Computed values

BaAgGaSn2 [I4mm]; PET-OMat-S (machine-learned potential); lowest ω_opt(Γ) (< 0 if imaginary) 55.11 1/cm
tetragonal ZrAgGa2 [#123], +3% biaxial strain parallel to (001); SOGGA; lowest ω_opt(Γ) (< 0 if imaginary) 98.75 1/cm
tetragonal ordered Sr0.5Ca0.5O [#141], uniaxial [110] strain of +3%, laterally clamped; r²SCAN+D3(BJ)-ATM; lowest ω_opt(Γ) (< 0 if imaginary) 136.3 1/cm; average electronic part of the relative permittivity 3.519; long-wavelength refractive index n∞ averaged over polarisation directions 1.876
tetragonal Zr2Sn [#139]; MACE-MPA-0 (machine-learned potential); lowest ω_opt(Γ) (< 0 if imaginary) 148.1 1/cm
hexagonal InSnSb [#186], uniaxially strained by -1.2% along [0001]; r²SCAN; lowest ω_opt(Γ) (< 0 if imaginary) 47.02 1/cm
rhombohedral Cs2RbMg3H9 [#166], uniaxially strained by -3% along [11-20]; PBEsol; lowest ω_opt(Γ) (< 0 if imaginary) 57.20 1/cm
tetragonal BaAgO2 [#123]; PBEsol; lowest ω_opt(Γ) (< 0 if imaginary) 93.71 1/cm
cubic YPd2Sn [#225], at a pressure of 2.5 GPa; SOGGA; lowest ω_opt(Γ) (< 0 if imaginary) 76.56 1/cm
monoclinic SnSi6C [#6], -0.75% biaxial strain parallel to (100); PET-OMat-S (machine-learned potential); lowest ω_opt(Γ) (< 0 if imaginary) 61.92 1/cm
VGa [Cmcm], +0.75% biaxial strain in the (001) plane; CHGNet 0.3.0 (machine-learned potential); lowest ω_opt(Γ) (< 0 if imaginary) 54.79 1/cm
cubic As3BN4 [#215], with the lattice vectors of In3BN4; r²SCAN; lowest ω_opt(Γ) (< 0 if imaginary) -258.1 1/cm
monoclinic Ba2CaNbO6 [#12], uniaxial [100] strain of -4.5%, laterally clamped; PET-MAD-S 1.6 (machine-learned potential); lowest ω_opt(Γ) (< 0 if imaginary) 55.10 1/cm
tetragonal Al4NP2Sb [#115], under biaxial strain of +1.6% in the (110) plane, other dimensions fixed; r²SCAN; lowest ω_opt(Γ) (< 0 if imaginary) 76.01 1/cm
monoclinic ordered FeAl1.5Ga0.5 [#5], -1% biaxial strain parallel to (001); r²SCAN; lowest ω_opt(Γ) (< 0 if imaginary) 117.8 1/cm
orthorhombic CsMgZn3Sb3 [#25]; PBEsol; lowest ω_opt(Γ) (< 0 if imaginary) -27.39 1/cm
tetragonal Y2ScInN4 [#123]; optB86b-vdW; lowest ω_opt(Γ) (< 0 if imaginary) -144.7 1/cm
ScNbO4 [I41/a]; PBEsol; lowest ω_opt(Γ) (< 0 if imaginary) 104.0 1/cm; average electronic part of the relative permittivity 5.723; long-wavelength refractive index n∞ averaged over polarisation directions 2.392; optical birefringence (extraordinary minus ordinary) -0.132
BeZn4SeTe4 [R3m]; r²SCAN; lowest ω_opt(Γ) (< 0 if imaginary) 33.09 1/cm; basal-plane (⊥ c) lattice thermal conductivity at T = 300 K 12.11 W/mK
CaReF6 [R-3], -1% biaxial strain in the (11-20) plane; PBEsol; lowest ω_opt(Γ) (< 0 if imaginary) 32.31 1/cm
HP1-SiS2, uniaxially strained by +0.8% along [010]; r²SCAN+D3(BJ); lowest ω_opt(Γ) (< 0 if imaginary) 83.47 1/cm
Ti4MoCo3 [P4/mmm]; PBEsol; lowest ω_opt(Γ) (< 0 if imaginary) 74.14 1/cm
half-Heusler HfPtGe [F-43m]; PBEsol; lowest ω_opt(Γ) (< 0 if imaginary) 173.0 1/cm; average electronic part of the relative permittivity 16.85; Tr(κL)/3 at 300 K 18.60 W/mK; direction-averaged lattice contribution to the thermal conductivity at 300 K with every element isotopically pure 19.15 W/mK; long-wavelength refractive index n∞ averaged over polarisation directions 4.105; optical birefringence (extraordinary minus ordinary) 0.000
trigonal TiSnPtS6 [#156], with the lattice vectors of TiSnPtSe6; rVV10; lowest ω_opt(Γ) (< 0 if imaginary) -133.2 1/cm
CdHg4Se5 [I-4]; r²SCAN; lowest ω_opt(Γ) (< 0 if imaginary) 21.00 1/cm; Tr(κL)/3 at 300 K 0.531 W/mK; basal-plane (⊥ c) lattice thermal conductivity at T = 300 K 0.540 W/mK; lattice thermal conductivity parallel to c (300 K) 0.513 W/mK; direction-averaged lattice contribution to the thermal conductivity at 300 K with every element isotopically pure 0.532 W/mK
Ga5N4As [Imm2]; PET-OMat-S (machine-learned potential); lowest ω_opt(Γ) (< 0 if imaginary) 92.25 1/cm
LaPdMnGe2 [I-4m2], +2% biaxial strain in the (110) plane, other dimensions held; HSE06; lowest ω_opt(Γ) (< 0 if imaginary) 74.63 1/cm
monoclinic MgHg3SSe2Te [#8], +2.4% biaxial strain parallel to (100); SevenNet-l3i5+D3(BJ) (machine-learned potential); lowest ω_opt(Γ) (< 0 if imaginary) 16.92 1/cm
tetragonal TiAu4 [#87], +1.6% biaxial strain parallel to (110); EAM (force field); lowest ω_opt(Γ) (< 0 if imaginary) 69.54 1/cm
tetragonal AgIn2PSe2 [#119], +0.5% biaxial strain parallel to (001); PBEsol; lowest ω_opt(Γ) (< 0 if imaginary) 31.32 1/cm
cubic WMnNiAl [#216]; r²SCAN; lowest ω_opt(Γ) (< 0 if imaginary) 181.8 1/cm
CdSe [R3m]; r²SCAN; lowest ω_opt(Γ) (< 0 if imaginary) 24.43 1/cm
CN [Pnnm]; r²SCAN; lowest ω_opt(Γ) (< 0 if imaginary) 297.1 1/cm; Tr(κL)/3 at 300 K 475.1 W/mK; direction-averaged lattice contribution to the thermal conductivity at 300 K with every element isotopically pure 485.2 W/mK